At the r2SCAN meta-GGA level, orthorhombic Sn7Ni2Ca3 [Cmmm, #65] shows a N_3d(EF) of Ca in states/(eV·Ca atom) of 0.32, a N_3d(EF) of Ni in states/(eV·Ni atom) of 0.49, a N_5s(EF) of Sn in states/(eV·Sn atom) of 0.081 and a N_5p(EF) of Sn in states/(eV·Sn atom) of 0.41.
At the r2SCAN meta-GGA level, monoclinic Zn4Au2Ca3 [C2/m, #12] shows a N_3d(EF) of Ca in states/(eV·Ca atom) of 0.60, a N_5d(EF) of Au in states/(eV·Au atom) of 0.045 and a N_3d(EF) of Zn in states/(eV·Zn atom) of 0.005.
At the r2SCAN meta-GGA level, trigonal Zn6MnSc2 [P-3m1, #164] shows a N_3d(EF) of Sc in states/(eV·Sc atom) of 1.27, a N_3d(EF) of Mn in states/(eV·Mn atom) of 0.73 and a N_3d(EF) of Zn in states/(eV·Zn atom) of 0.012.
According to r2SCAN meta-GGA, La2Rh4Bi3Sb [P-4m2] has a N_5p(EF) of Sb in states/(eV·Sb atom) of 0.27.
At the r2SCAN meta-GGA level, monoclinic Zn2AgSr2 [C2/m, #12] shows a N_4d(EF) of Sr in states/(eV·Sr atom) of 0.77, a N_4d(EF) of Ag in states/(eV·Ag atom) of 0.030 and a N_3d(EF) of Zn in states/(eV·Zn atom) of 0.005.
According to r2SCAN meta-GGA, orthorhombic AgCu3 [Cmmm, #65] has a N_3d(EF) of Cu in states/(eV·Cu atom) of 0.091 and a N_4d(EF) of Ag in states/(eV·Ag atom) of 0.055.
According to r2SCAN meta-GGA, cubic Rh3DyB [Pm-3m, #221] has a N_5d(EF) of Dy in states/(eV·Dy atom) of 0.061, a N_4d(EF) of Rh in states/(eV·Rh atom) of 0.96 and a N_2p(EF) of B in states/(eV·B atom) of 0.023.
According to r2SCAN+rVV10, monoclinic AlPtTe4 [C2/m, #12] has a N_5d(EF) of Pt in states/(eV·Pt atom) of 0.10, a N_3p(EF) of Al in states/(eV·Al atom) of 0.079, a N_5s(EF) of Te in states/(eV·Te atom) of 0.011 and a N_5p(EF) of Te in states/(eV·Te atom) of 0.48.
At the r2SCAN meta-GGA level, tetragonal Al2Mg2La [I4/mmm, #139] shows a N_5d(EF) of La in states/(eV·La atom) of 0.69, a N_4f(EF) of La in states/(eV·La atom) of 0.052 and a N_3p(EF) of Al in states/(eV·Al atom) of 0.31.
At the r2SCAN meta-GGA level, tetragonal Au6Ag [P4/mmm, #123] shows a N_4d(EF) of Ag in states/(eV·Ag atom) of 0.037 and a N_5d(EF) of Au in states/(eV·Au atom) of 0.055.
According to r2SCAN meta-GGA, orthorhombic Zr2CrCaN4 [Cmcm, #63] has a N_3d(EF) of Ca in states/(eV·Ca atom) of 0.092, a N_3d(EF) of Cr in states/(eV·Cr atom) of 0.81, a N_4d(EF) of Zr in states/(eV·Zr atom) of 0.41 and a N_2p(EF) of N in states/(eV·N atom) of 0.12.
At the r2SCAN meta-GGA level, triclinic Nb2Ta5Ti5 [P-1, #2] shows a N_3d(EF) of Ti in states/(eV·Ti atom) of 1.60, a N_5d(EF) of Ta in states/(eV·Ta atom) of 1.04 and a N_4d(EF) of Nb in states/(eV·Nb atom) of 1.12.